First-principles data

With r2SCAN+rVV10//rev-vdW-DF2, we obtain for the H-abstraction step Mo((CH3)3CN)2(N(CH3)2)2* → Mo((CH3)3CN)2(CH3NCH2)(N(CH3)2)* + H* on Mo(110) with a CH3 precoverage of 5.7 per nm² (simulation cell of 1.75 nm² in the surface plane) (remark: the same calculation in rev-vdW-DF2 missed its lab check on clean surfaces' barriers; getting through the layer probably has a higher barrier; it binds differently on the clean surface) a transition-state energy relative to that on the clean surface, both referenced to the gas phase of 4.45 eV. With RPBE//rev-vdW-DF2, we obtain for the reaction Ir(MeCp)(chd)* → Ir(cyclo[C(CH2)CHCHCHCH])(chd)* + H* on Ir(211) precovered with 7.7 O per nm² (1.82 nm² cell, chd: 1,3-cyclohexadiene) (remark: it binds differently on the clean surface) a transition-state energy relative to that on the clean surface, both referenced to the gas phase of 3.12 eV.